{"compound": "beta-LiVO(PO4)", "system": "(101) slab, outermost layer O, subsurface half a plane of Li and VO2, from the bulk band edges", "method": "HSE06 hybrid DFT", "electron affinity [eV]": 3.69}
{"compound": "Ba2IrO5", "space_group": "Pnma", "system": "(001) surface, ending in Ba over O", "method": "r2SCAN meta-GGA", "calculated gap at face [eV]": 0.84}
{"compound": "MgSnN2", "space_group": "No. 33", "system": "interstitial H atom, at the defect's most favorable μ limit", "method": "r²SCAN with HSE06 band edges", "formation energy with Fermi level at valence band top (charge +1) [eV]": -0.62, "formation energy with Fermi level at valence band top (charge 0) [eV]": 1.62}
{"compound": "AsSe2", "space_group": "No. 5", "method": "r²SCAN+rVV10", "exfoliation energy [meV/Å²]": 17.9, "exfoliation energy [meV/atom]": 96, "layer ionisation energy [eV]": 5.47, "layer electron affinity [eV]": 3.47}
{"compound": "(10-11)-oriented Laves phase U2Fe3Ge surface", "space_group": "No. 194", "system": "outermost layer half a plane of UFe, subsurface U", "method": "r2SCAN meta-GGA", "work function [eV]": 2.94}
{"compound": "Hg3TeS2", "space_group": "Cc", "system": "(001) surface, ending in 2 Hg over Hg and, on the other side, ending in TeS2 over Hg", "method": "r²SCAN+rVV10", "mean surface energy [J/m²]": 0.52, "mean tensile surface stress averaged over directions [N/m]": 0.4}
{"compound": "V0.476Ti0.524Te2", "space_group": "P-3m1", "system": "random alloy", "method": "r²SCAN+rVV10", "mean nearest neighbour distances (V–Te) [Å]": 2.74, "mean nearest neighbour distances (Ti–Te) [Å]": 2.75}
{"compound": "BiAsO4", "space_group": "No. 14", "system": "Si-for-As substitution, at the defect's most favorable μ limit", "method": "r²SCAN with HSE06 band edges", "remark": "further charges may be stable", "formation energy with Fermi level at valence band top (charge +1) [eV]": 1.90, "formation energy with Fermi level at valence band top (charge 0) [eV]": 1.76, "formation energy with Fermi level at valence band top (charge -1) [eV]": 2.77}
{"compound": "ZnAl2GeN4", "space_group": "No. 121", "system": "Li-for-Zn substitution", "method": "r²SCAN with HSE06 band edges", "remark": "further charges may be stable", "zero phonon line (electron capture at charge 0) [eV]": 3.28, "relaxation energy (electron capture at charge 0) [eV]": 0.76, "mean phonon energy (electron capture at charge 0) [meV]": 67, "lower bound on the Huang Rhys factor (electron capture at charge 0)": 11.3, "classical barrier to nonradiative capture (electron capture at charge 0) [eV]": 2.11, "emission peak if radiative (electron capture at charge 0) [eV]": 2.53}
{"compound": "olivine-type Mg2GeSe4", "system": "Sb-for-Ge substitution", "method": "DD-RSH-CAM", "transition level above valence band (+1/0) [eV]": 1.94, "transition level below conduction band (+1/0) [eV]": 0.99, "transition level above valence band (0/-1) [eV]": 2.11, "transition level below conduction band (0/-1) [eV]": 0.81}
{"compound": "4H-SiC", "system": "interstitial Mn atom", "method": "HSE06 hybrid DFT", "emission width at 300 K (electron capture at charge +2) [eV]": 0.43}
{"compound": "(001)-oriented HfPdGe surface", "space_group": "No. 11", "system": "outermost layer Pd, subsurface Ge and Hf", "method": "r2SCAN meta-GGA", "outer atoms move out from slab middle (Pd) [Å]": -0.19}
{"compound": "Mg2(SeO3)F2", "space_group": "No. 62", "system": "Al-for-Mg substitution", "method": "r²SCAN with HSE06 band edges", "unpaired electrons (charge +1)": 0.00, "unpaired electrons (charge 0)": 1, "unpaired electrons (charge -1)": 0.00, "unpaired electrons (charge -3)": 0.00}
{"compound": "(100)-oriented C10H18Cu2N4O10 surface", "space_group": "No. 2", "system": "outermost layer H (out of CuH2C), subsurface H (out of HO2), N (out of NH), H (out of NH), 2 O (out of HO2), CuHC (out of CuH2C) and H, from the bulk band edges", "method": "HSE06 hybrid DFT", "electron affinity [eV]": 2.53}
{"compound": "Zr6Ru7Ga16", "space_group": "No. 225", "system": "neutral Ga monovacancy, Wyckoff site 32f, x = 0.12, y = 0.12, z = 0.12, Ga-rich chemical potential", "method": "r2SCAN meta-GGA", "remark": "ends as Ru on Ga's site beside a vacancy of Ru", "unrelaxed formation energy [eV]": 2.18, "change of net moment [μB]": 0.0}
{"compound": "Janus SnSeS", "space_group": "P3m1", "system": "Tb on Sn's site", "method": "r²SCAN+rVV10 with HSE06 band edges", "remark": "further charges may be stable", "unpaired electrons outside 4f shells (charge 0)": 1, "unpaired electrons outside 4f shells (charge -1)": 0.00}